Simulation summary

Q: What does DFT-r2SCAN give for the (110) surface of Ba2CaMoO6 in Fm-3m (9.0 Å film)?
A: The CBM depth below vacuum is 3.17 eV.